Calculated properties

α-quartz SiO2 (space group P3221), Mg on Si's site next to interstitial Li, charge +1, spin 1, about C2 symmetry; r²SCAN on HSE06 geometries (remark: the ground state is unsure); total spin population on the Li atoms 0.00 electrons; total spin population on the Mg atoms -0.01 electrons; total spin population on the O atoms 2.04 electrons; total spin population on the Si atoms -0.04 electrons